Computed values

| Compound | Case | Method | Mean number of bonds to the surface [per molecule] | Mean bond length from the molecule's S to the surface's Rh [Å] |
|---|---|---|---|---|
| clean Rh(111) | ordered monolayer of the thiol C7H8S (R-SH → RS* + ½ H2, R = benzyl), molecular coverage 3.22 nm⁻², 1 per periodic cell | rev-vdW-DF2 | 3 | 2.49 |